[r²SCAN] amorphous phase of InGaZnO₄ (3 K/ps quench), O atom (bonded to 3 In; 3.84 Å from the defect) at an O vacancy holding two H (charge 0; as two H on metals; the missing O was bonded to 1 In, 1 Ga and 2 Zn; nearest metals Ga at 1.9 Å, Zn at 2.2 Å, In at 2.4 Å, Zn at 2.5 Å and Ga at 3.5 Å) (remark: such values missed their lab check; a learned potential made the glass): ¹⁷O C_Q = 3.57 MHz, electric field gradient asymmetry parameter = 0.73